With r2SCAN+rVV10, we obtain for aluminum monoxycarbide (Al$_2$CO) in P$\bar{4}$m2, tetragonal (remark: doubtful: it includes the strain energy of another functional's geometry) an energy relative to the R$\bar{3}$m phase of 26.63 meV per atom.

Calculations on Mg2SSe in P-4m2 with WC (remark: doubtful: it includes the strain energy of another functional's geometry) yield an energy relative to the R$\bar{3}$m phase of 60.52 meV per atom.

With LDA, we obtain for boron monoselenide (BSe) in P$\bar{3}$m1, trigonal (remark: doubtful: it includes the strain energy of another functional's geometry) an energy relative to the R$\bar{3}$m phase of 3.64 meV per atom.

With PET-OMAD-S (machine-learned potential), we obtain for Ca$_2$SeTe in R3m, rhombohedral an energy relative to the R$\bar{3}$m phase of 69.81 meV per atom.

Calculations on the calcium magnesium selenide CaMgSe$_2$ in R3m, rhombohedral with LDA yield an energy relative to the R$\bar{3}$m phase of 71.88 meV per atom and a hole effective mass m$_h$* harmonically averaged over directions of 0.365 m_e.

With PET-MAD-S 1.6 (machine-learned potential), we obtain for silver aluminum disulfide (AgAlS$_2$) in P3m1, trigonal an energy relative to the R$\bar{3}$m phase of 12.55 meV per atom.

Calculations on Ba2STe in R3m with PET-MAD-S 1.6 (machine-learned potential) yield an energy relative to the R$\bar{3}$m phase of 66.31 meV per atom.